Computed values

r²SCAN gives SrCaCdN2 in P3m1 a formation energy from the elements of -0.53 eV per atom.